Ba2RuAlO6 (R-3m), neutral Ru-on-Al antisite (site 2 of 2), 40-atom cell, from the pure elements; MS0 (remark: not the ground state; doubtful: it includes the strain energy of another functional's geometry); formation energy: 5.21 eV
Ga4Al4NP7 (Cm), neutral O interstitial, 32-atom cell, from the pure elements; TPSS (remark: doubtful: it includes the strain energy of another functional's geometry); formation energy: -2.08 eV
WTiMo2Te8 (P1), neutral titanium-on-molybdenum antisite (Ti_{Mo}) (site 1 of 2), 24-atom supercell, referenced to the pure elements; HSE (remark: doubtful: it includes the strain energy of another functional's geometry); formation energy: -0.57 eV
Ga5NAs4 (Imm2), neutral As vacancy (site 2 of 2), 30-atom cell, from the pure elements; r²SCAN+SOC (remark: doubtful: it includes the strain energy of another functional's geometry); formation energy: 3.07 eV
HfIn2 (P4/mmm), neutral carbon at an interstitial site (C_{i}), Hf-rich environment, 24 atoms per supercell; r²SCAN-L (remark: doubtful: it includes the strain energy of another functional's geometry); formation energy: -0.34 eV
Zr2InS4 (P2/m), neutral sulfur vacancy defect (v_{S}) (site 1 of 2), 28-atom supercell, referenced to the pure elements; r²SCAN; formation energy: 3.93 eV
Ni2Ge (P-62m), neutral Ni vacancy (12-fold site), 27-atom cell, Ge-rich; optB88-vdW (remark: doubtful: it includes the strain energy of another functional's geometry); formation energy: -0.05 eV
La3TiPd12 (P4/mmm), neutral lanthanum vacancy defect (v_{La}) (site 2 of 2), 32-atom supercell, referenced to the pure elements; vdW-DF2 (remark: doubtful: it includes the strain energy of another functional's geometry); formation energy: 2.68 eV
Ba9SrCa2 (P4/mmm), neutral calcium-on-barium antisite (Ca_{Ba}) (site 1 of 4), 24-atom supercell, referenced to the pure elements; WC (remark: doubtful: it includes the strain energy of another functional's geometry); formation energy: 0.26 eV
Ni4AuAgIn6 (P2/m), neutral Ni vacancy (site 2 of 4), 36-atom cell, from the pure elements; GGA-PBEsol; formation energy: 0.94 eV
HfTaC2 (R-3m), neutral hafnium vacancy defect (v_{Hf}), 28-atom supercell, referenced to the pure elements; r²SCAN; formation energy: 6.10 eV
PbGe2Br6 (R-3m), neutral Pb-on-Ge antisite, 36-atom cell, from the pure elements; HSE (remark: doubtful: it includes the strain energy of another functional's geometry); formation energy: -1.14 eV
Hg3ZnS2Se2 (Pmm2), neutral selenium vacancy defect (v_{Se}), 32-atom supercell, referenced to the pure elements; PET-OMat-S (machine-learned potential); formation energy: 1.26 eV
NaAcFeH6 (P3m1), neutral Na vacancy, 54-atom cell, from the pure elements; r²SCAN (remark: doubtful); formation energy: 1.66 eV
Ta4WC2N3 (P3m1), neutral nitrogen-on-carbon antisite (N_{C}) (next to 6 Ta), 40-atom supercell, referenced to the pure elements; HSE (remark: doubtful: it includes the strain energy of another functional's geometry); formation energy: -2.00 eV
Ta4Co7Ag (R-3m), neutral cobalt vacancy defect (v_{Co}) (next to 6 Co), 36-atom supercell, referenced to the pure elements; r²SCAN+rVV10 (remark: doubtful: it includes the strain energy of another functional's geometry); formation energy: 2.07 eV
MgMn2Te4 (I4_1/amd), neutral manganese-on-magnesium antisite (Mn_{Mg}), 28-atom supercell, referenced to the pure elements; HSE (remark: doubtful: it includes the strain energy of another functional's geometry); formation energy: 0.42 eV
MoNi3 (P6_3/mmc), neutral molybdenum vacancy defect (v_{Mo}), Ni-rich environment, 24 atoms per supercell; HSE (remark: doubtful: it includes the strain energy of another functional's geometry); formation energy: 1.29 eV
Ni2AgTe3 (P-3m1), neutral silver vacancy defect (v_{Ag}), 36-atom supercell, referenced to the pure elements; r²SCAN; formation energy: 0.26 eV
Ru5Rh (C2/m), neutral rhodium vacancy defect (v_{Rh}), Rh-rich environment, 36 atoms per supercell; GGA-PBEsol; formation energy: 2.75 eV
Sr2Pt3AgAl4 (P-4m2), neutral aluminum vacancy defect (v_{Al}) (site 2 of 3), 30-atom supercell, referenced to the pure elements; PET-MAD-S 1.6 (machine-learned potential); formation energy: 2.11 eV
K2NaTiOF5 (I4mm), neutral potassium vacancy defect (v_{K}), 30-atom supercell, referenced to the pure elements; r²SCAN; formation energy: 5.82 eV
HfZr3Se6Te2 (P3m1), neutral selenium self-interstitial (Se_{i}), 36-atom supercell, referenced to the pure elements; optB88-vdW (remark: doubtful: it includes the strain energy of another functional's geometry); formation energy: 1.81 eV
BaAlBO3F2 (P6_3/m), neutral oxygen vacancy defect (v_{O}), 48-atom supercell, referenced to the pure elements; DFT-LDA (remark: doubtful: it includes the strain energy of another functional's geometry); formation energy: 6.97 eV
Ba2Au3Zn4Ge (P-4m2), neutral zinc vacancy defect (v_{Zn}) (site 2 of 3), 30-atom supercell, referenced to the pure elements; rev-vdW-DF2 (remark: doubtful: it includes the strain energy of another functional's geometry); formation energy: 0.70 eV
SrPdAg4 (F-43m), neutral oxygen at an interstitial site (O_{i}), 24-atom supercell, referenced to the pure elements; GGA-PBEsol; formation energy: -1.46 eV
RaThN2 (P6_3/mmc), neutral thorium vacancy defect (v_{Th}), 32-atom supercell, referenced to the pure elements; HSE (remark: doubtful: it includes the strain energy of another functional's geometry); formation energy: 10.58 eV
Zr6AuSn (Pm-3), neutral zirconium vacancy defect (v_{Zr}), 32-atom supercell, referenced to the pure elements; GGA-PBEsol; formation energy: 2.59 eV
Sr5Pd2Ag (Fmmm), neutral strontium self-interstitial (Sr_{i}), 32-atom supercell, referenced to the pure elements; r²SCAN+SOC (remark: doubtful: it includes the strain energy of another functional's geometry); formation energy: 2.47 eV
TaWSe4 (Pmma), neutral tungsten vacancy defect (v_{W}), 24-atom supercell, referenced to the pure elements; rev-vdW-DF2 (remark: doubtful: it includes the strain energy of another functional's geometry); formation energy: 3.22 eV
BaPdZnAl (R3m), neutral palladium-on-zinc antisite (Pd_{Zn}), 32-atom supercell, referenced to the pure elements; r²SCAN+SOC; formation energy: -0.51 eV
U2Ir2Sn (P4/mbm), neutral tin vacancy defect (v_{Sn}), 30-atom supercell, referenced to the pure elements; GGA-PBEsol; formation energy: 2.86 eV